Q: What does r²SCAN+rVV10 give for TlBiO2 in P4/nmm?
A: The calculated excess of a free layer's least direct gap over its band gap is 0.32 eV, the depth of a free layer's highest filled level below the vacuum's is 4.89 eV, the step in the vacuum level across a free layer is 1.91 eV, the calculated excess of a free layer's band gap over the crystal's is 1.28 eV and the net moment of a free layer is 0 μB per nm².

Q: What does rev-vdW-DF2 give for rhombohedral SbSiSe$_{3}$ in R$\bar{3}$, #148?
A: The calculated excess of a free layer's least direct gap over its band gap is 0.45 eV, the depth of a free layer's highest filled level below the vacuum's is 5.62 eV, the step in the vacuum level across a free layer is 0.00 eV, the calculated excess of a free layer's band gap over the crystal's is 0.80 eV and the net moment of a free layer is 0 μB per nm².

Task: estimate the r²SCAN+D3 result for trigonal Cd$_{2}$SI$_{2}$ in P3m1, #156.
Answer: calculated excess of a free layer's least direct gap over its band gap 0.00 eV, depth of a free layer's highest filled level below the vacuum's 5.50 eV, step in the vacuum level across a free layer 2.32 eV, calculated excess of a free layer's band gap over the crystal's -0.30 eV and net moment of a free layer 0 μB per nm²